With r2SCAN meta-GGA, we obtain for a Zn atom (bonded to 5 O; 2.54 Å from the defect) at interstitial H (charge +1; as a hydroxyl; nearest metals Ga at 2.5 Å, Zn at 2.5 Å, Zn at 2.7 Å, Ga at 2.7 Å and Ga at 2.8 Å) in amorphous InGaZnO4 (remark: such values missed their lab check; a learned potential made the glass; includes a lasting rearrangement of the glass) a ⁶⁷Zn NMR quadrupolar coupling parameter C_Q of -11.8 MHz and an electric-field-gradient (EFG) asymmetry η of 0.68.